{"compound": "CoNiCu₂", "space_group": "I4̄m2", "method": "DFT (PBEsol)", "second-order elastic constant C12 [GPa]": 169.4, "second-order elastic constant C13 [GPa]": 170.9, "second-order elastic constant C33 [GPa]": 254.4, "second-order elastic constant C44 [GPa]": 118.9, "maximum atom-resolved spin moment [Bohr magnetons]": 1.559, "Poisson's ratio (Hill)": 0.327}